Task: estimate the the RPA on formation and cohesion (on r²SCAN's orbitals) result for Mg<sub>2</sub>NbN<sub>3</sub> [C2/c].
Answer: formation energy by the RPA -1.12 eV per atom and cohesive energy by the RPA 5.12 eV per atom

Q: What does the RPA on formation and cohesion (on r²SCAN's orbitals) give for Mg<sub>3</sub>N<sub>2</sub> [Pn-3m]?
A: The formation energy by the RPA is -0.49 eV per atom and the cohesive energy by the RPA is 3.22 eV per atom.
In experiments on Mg3N2 (Ia-3), the formation enthalpy is -461.2 kJ/mol (298 K) and the cohesive energy is 439.58 kcal/mol (0 K).

Q: What does the RPA on formation and cohesion (on r²SCAN's orbitals) give for CuAlSeS [I212121]?
A: The formation energy by the RPA is -0.94 eV per atom and the cohesive energy by the RPA is 3.83 eV per atom.

Task: estimate the the RPA on formation and cohesion (on r²SCAN's orbitals) result for CsLi<sub>2</sub>Sb [Pmmn].
Answer: formation energy by the RPA -0.702 eV per atom

Q: What does the RPA on formation and cohesion (on r²SCAN's orbitals) give for Cu<sub>4</sub>GaSn [P-6m2] (remark: from white Sn)?
A: The formation energy by the RPA is 0.009 eV per atom.

Task: estimate the the RPA on formation and cohesion (on r²SCAN's orbitals) result for Ti4MnBi2 [I4/mcm] (remark: from hcp Ti and α-Mn).
Answer: formation energy by the RPA -0.256 eV per atom

Q: What does the RPA on formation and cohesion (on r²SCAN's orbitals) give for B11 TiAu [P4/nmm] (remark: from hcp Ti)?
A: The formation energy by the RPA is -0.44 eV per atom.

Q: What does the RPA on formation and cohesion (on r²SCAN's orbitals) give for Ag<sub>2</sub>InAlSe<sub>4</sub> [I-4] (remark: from fcc In)?
A: The formation energy by the RPA is -0.637 eV per atom.

Q: What does the RPA on formation and cohesion (on r²SCAN's orbitals) give for SrCa(O2)2 [C2/m]?
A: The formation energy by the RPA is -2.14 eV per atom and the cohesive energy by the RPA is 4.29 eV per atom.

Task: estimate the the RPA on formation and cohesion (on r²SCAN's orbitals) result for K<sub>2</sub>CN<sub>2</sub> [C2/m].
Answer: formation energy by the RPA -0.53 eV per atom

Q: What does the RPA on formation and cohesion (on r²SCAN's orbitals) give for MgVO<sub>3</sub> [Cmcm] (remark: from bcc V and O2 molecules)?
A: The formation energy by the RPA is -2.71 eV per atom.

Task: estimate the the RPA on formation and cohesion (on r²SCAN's orbitals) result for CaNi<sub>2</sub>SiP [I4mm].
Answer: formation energy by the RPA -0.70 eV per atom and cohesive energy by the RPA 4.28 eV per atom